Calculated properties

Crystal	Space group	Functional	Excess enthalpy over a mechanical mixture of R-3c Ga2O3 and R-3c In2O3 [meV/atom]
rhombohedral GaInO3	R3c, No. 161	PBE	23.35